We ran r2SCAN+rVV10 on Rh2Ni in Pmmn and found that its electronic DOS in a window of about ±0.2 eV centered on the Fermi energy is 1.115 states/eV per atom, its spin polarization ratio near the Fermi energy is -11.33 % and its maximum site-projected spin moment is 0.888 μB.
We ran rMS-RPBEl on SrRuSi3 in I4mm and found that its electronic DOS in a window of about ±0.4 eV centered on the Fermi energy is 0.489 states/eV per atom.
When Ti2Nb3N5(010) in C2/m (d_slab = 8.6 Å) is calculated with HSE06, the computed E_gap is 0.0 eV.
When V_Rh^0 (9-fold site) in Y3Rh4In7 in P-1 (simulation box of 28 atoms) is calculated with HSE06, the electronic DOS in a window of about ±0.4 eV centered on the Fermi energy is 0.418 states/eV per atom.
We ran optB88-vdW on Sn6Sb2TeSe3 in P-1 and found that its electronic DOS in a window of about ±0.4 eV centered on the Fermi energy is 0.487 states/eV per atom.
When HfZrZn4(100) in Immm (d_slab = 8.5 Å) is calculated with OFR2 (remark: doubtful: it includes the strain energy of another functional's geometry), the γ_surf is 1.9 J m-2.
We ran r2SCAN+D3(BJ) on TaVSi in P-62m and found that its electronic DOS in a window of about ±0.4 eV centered on the Fermi energy is 0.418 states/eV per atom, its spin polarization ratio near the Fermi energy is -23.59 % and its maximum site-projected spin moment is 1.247 μB.
We ran HSE06 on Cd4Zn3SeS6 in C2 (widely separated impurity pair) and found that its computed max. energy gap near EF is 2.233 eV, its computed energy separation between the highest filled and lowest empty states is 2.233 eV and its pairwise interaction energy ΔE_int (positive = repulsive) is -0.013 eV.
When In substituting for Zn in stannite Cu2ZnSiS4 in I-42m (1 in 4) is calculated with DD-RSH-CAM, the computed max. energy gap near EF is 1.496 eV and the computed energy separation between the highest filled and lowest empty states is 0.000 eV. As measured, undoped Cu2ZnSiS4 (α, orthorhombic) has a band gap of 3.04 eV.
We ran HISS on V_Co^0 in SrCoRuGe2 in I-4m2 (simulation box of 25 atoms) and found that its electronic DOS in a window of about ±0.4 eV centered on the Fermi energy is 0.358 states/eV per atom.
We ran r2SCAN+D3(BJ)-ATM on Re_Nb in wolframite-type ScNbO4 (with 12.5% rhenium) and found that its total magnetic moment per cell is 2 μB and its maximum site-projected spin moment is 1.014 μB.
When NaTePO5 in P-1 is calculated with r²SCAN, the ΔEf is -2.0 eV atom⁻¹.
We ran HSE06 on β-Cr2N(10-10) in P-31m (d_slab = 16.3 Å) (remark: doubtful: it includes the strain energy of another functional's geometry) and found that its γ_surf is 2.4 J m-2.
We ran HSE06 on Co_Al in AlB2 in P6/mmm (1 of 18 replaced) and found that its spin polarization ratio near the Fermi energy is -5.18 % and its maximum site-projected spin moment is 1.938 μB.
We ran PET-OMat-S (machine-learned potential) on La_Sr in SrCuIn3 in I4mm (1 of 5 replaced) and found that its substitutional energy is -0.4 eV.
We ran PBEsol on the (100) surface of α-cristobalite GeO2 in P41212 (12.5 Å film) and found that its CBM depth below vacuum is 5.0 eV.
When GaAl4P2Sb2As in C2 is calculated with PBEsol, the hole effective mass mh* harmonically averaged over directions is 0.233 mₑ and the ΔE_mix vs. Imm2 GaAl4P2As3 and Imm2 GaAl4P2Sb3 is 11.14 meV per atom.
When Bi substituting for Te (site 1 of 4) in a sheet of Sb2STe2 (1 in 8) is calculated with PBEsol+D3(BJ), the E_vac − EF is 4.9 eV.
We ran PBEsol+DMFT on La2Ni4P3 in I-4m2 and found that its computed E_gap is 0.0 eV.
When V_N^0 (site 2 of 2) in TaWN in P31m (27-atom supercell, referenced to the pure elements) is calculated with PET-OMAD-S (machine-learned potential), the formation energy E_f is 2.4 eV.
When Ca4PdAg in P4/mcc is calculated with SevenNet-0 (machine-learned potential), the ΔEf is -0.4 eV atom⁻¹.
We ran HSE06 on Si_C^0 (next to 4 Si) in TiSi2C3 in P3m1 (simulation box of 54 atoms) and found that its computed max. energy gap near EF is 1.218 eV and its computed energy separation between the highest filled and lowest empty states is 1.218 eV.
We ran r2SCAN-L on a (101) film of TaRu5Si4 (about 9 Å thick (on the ordered crystal's own axes), with Ir for the outermost Ru) and found that its E_vac − EF is 4.7 eV.
When V_K^0 in K2NaRhH6 in P-3m1 (simulation box of 30 atoms) is calculated with PBEsol, the total magnetic moment per cell is 1 μB and the maximum site-projected spin moment is 0.106 μB.